Calculated properties

- Mo2V6Nb in C2/m, (1 0 0) slab, 9.1 Å film: DFT-LDA vacuum work function 4.25 eV
- Ti2V2C3N in R-3m, Sn substituting for V, 1 in 8: AM05 electronic density of states near the Fermi level (within about 0.4 eV) 0.443 states/eV per atom
- ordered Ga0.25Al0.75P0.25Sb0.75 in R3m, (11-20) slab, 4.2 Å film: DFT (PBEsol) calculated bandgap energy 1.49 eV
- NiNbAs in Pnma, (1 0 0) slab, 6.2 Å film: HISS (remark: doubtful: it includes the strain energy of another functional's geometry) surface energy γ 2.60 J m⁻²
- Ca2BeN2 in I4/mmm: hybrid DFT (HSE06) calculated largest gap near E_F 2.006 eV, calculated energy of the lowest unoccupied state relative to the highest occupied state 2.006 eV
- NaCuF3 in Pnma, (100) surface, 11.1 Å film: hybrid DFT (HSE06) (remark: doubtful: two programs disagree under PBEsol) net magnetic moment μ 0.20 μ_B/atom
- Pt3Y2MgGe4 in P-4m2, neutral Pt antisite on the Ge site (site 2 of 3), 30-atom cell: MS-B86bl electronic density of states near the Fermi level (within about 0.4 eV) 0.425 states/eV per atom
- Ga2AlZr6N3 in C2/m: r2SCAN+D3(BJ) electronic density of states near the Fermi level (within about 0.4 eV) 0.350 states/eV per atom, formation energy referenced to the R-3m phases of Zr2GaN and Zr2AlN 4.875 meV/atom